Calculated properties

formula; symmetry; case; theory; electron affinity (EA) [eV]
Mg2B2O5; P-1; (10-2) surface, ending in O over O and Mg2B2O, from the bulk band edges; DFT-r2SCAN; 0.79